Computed values

compound	symmetry	system	theory	remark	result	experiment
SnGe2Si3N8	Imm2, no. 44	P-on-N substitution (P_N) (next to 2 Ge and 2 Si), substituted fraction x = 1/16	HSE06	doubtful: it includes the strain energy of another functional's geometry	substitution energy 3.67 eV	-
MoSeTe	Pnnm	-	rVV10	-	ΔEf -0.38 eV atom⁻¹	-
RuIr6Ga	P4/mmm	Ge substituting for Ga, 1 in 4	HSE06	doubtful: it includes the strain energy of another functional's geometry	substitution energy 0.60 eV	-
Ta4Pt	I4/m, no. 87	-	PET-OMAD-S (machine-learned potential)	-	Voigt–Reuss–Hill shear modulus 64.89 GPa; E_VRH 176.3 GPa; C11 289.2 GPa; C12 150.2 GPa; C13 186.0 GPa; C33 252.8 GPa	-
InGeBr3	P-1, no. 2	neutral Ge vacancy (V_Ge), 30-atom supercell, referenced to the pure elements	SevenNet-l3i5 (machine-learned potential)	-	formation enthalpy -0.06 eV	-
SrAl4O7	C2/c, no. 15	As-on-O substitution (As_O) (site 1 of 4), substituted fraction x = 1/28	HSE06	-	substitution energy 7.64 eV	-
CuAsSe2	-	slab cut parallel to the (100) plane, around 8 Å in thickness, indices relative to the ordered structure's axes, outermost As exchanged for Sb	HISS	-	computed smallest valence-to-conduction band gap at the same k-point 1.425 eV	-
Y3PdZn3Ge2	P31m, no. 157	neutral Y vacancy (V_Y), 54-atom supercell, referenced to the pure elements	HSE06	doubtful: it includes the strain energy of another functional's geometry	formation enthalpy 3.87 eV	-
Zr6PtPd(100)	I4/mmm, no. 139	11.7 Å thick	HSE06	-	computed energy gap 0.00 eV	-
Y2Co4GaGe3	C222, no. 21	Sn-on-Ge substitution (Sn_Ge) (4-fold site), substituted fraction x = 1/9	HSE06	-	near-Fermi-level density of states (DOS, window half-width ≈ 0.4 eV) 0.488 states/eV per atom	-
Bi3Mg4Rb	P4/mmm	K at the Rb position, 1/4 substitution	DD-RSH-CAM	-	computed max. energy gap near EF 0.939 eV; computed ε(lowest unoccupied) − ε(highest occupied) 0.939 eV	-
TiPtSe4	C2/m	sheet, 3 layers	optB88-vdW	-	computed energy gap 0.43 eV	-
Li2MnF5	P-1, no. 2	O-on-F substitution (O_F) (next to 2 Li and 2 Mn), substituted fraction x = 1/20	HSE06	-	lattice parameter a 10.06 Å; unit-cell edge length b 4.932 Å; length of lattice vector c 7.282 Å; average bond length at the dopant site (4 nearest neighbors) 1.998 Å; relative change in volume per atom -2.271 %	-
AgCl(11-20)	R3m, no. 160	6.3 Å thick	WC	-	electron affinity (EA) 4.43 eV	AgCl (Fm-3m): electron affinity 3 eV
CoMoAs2	P63/mmc	(10-10) surface, 11.8 Å film	GGA-PBEsol	-	near-Fermi-level density of states (DOS, window half-width ≈ 0.2 eV) 0.755 states/eV per atom	-
IrRhZnIn	P-43m	-	MACE-MPA-0 (machine-learned potential)	-	Voigt–Reuss–Hill shear modulus 62.39 GPa; E_VRH 166.2 GPa; C11 210.0 GPa; C12 142.5 GPa; C44 94.04 GPa; highest Γ-point phonon frequency of the simulation cell 207.9 cm-1	-
Ca2B2SiO7	P-42_1m, no. 113	Bi-on-Ca substitution (Bi_Ca), substituted fraction x = 1/8	DD-r2SCANH	-	computed max. energy gap near EF 3.837 eV; computed ε(lowest unoccupied) − ε(highest occupied) 3.570 eV; net μ_spin per cell 1 μ_B; highest spin moment of any atom 0.224 μ_B	-
RbLiWO4(100)	I-4, no. 82	14.4 Å thick	GGA-PBEsol	-	electron affinity (EA) 2.47 eV	-
Y3CoTe	P2_1/m, no. 11	-	HSE06	-	atomic volume 25.9 Å3/atom	-
CsCl-type RhAl	-	Sb-on-Al substitution (Sb_Al), substituted fraction x = 1/16	TM	-	near-Fermi-level density of states (DOS, window half-width ≈ 0.4 eV) 0.474 states/eV per atom	-
TaMn4Al3(110)	P4/mmm, no. 123	8.5 Å thick	HSE06	doubtful: it includes the strain energy of another functional's geometry	specific surface energy 1.60 J m-2	-
Pt3Au	Pmmm, no. 47	neutral Au on the Pt site (Au_Pt) (next to 2 Au and 10 Pt), supercell size: 32 atoms, chemical potential limit: Pt-rich	r2SCAN+SOC	doubtful: it includes the strain energy of another functional's geometry	formation enthalpy -0.11 eV	-
TaRuGe(11-20)	P-6m2, no. 187	8.5 Å thick	GAM	-	workfunction 4.31 eV	-
Ag2In6Sn	Cm	neutral Sn-on-In antisite (site 6 of 6), 27-atom cell	r²SCAN	-	near-Fermi-level density of states (DOS, window half-width ≈ 0.4 eV) 0.397 states/eV per atom	-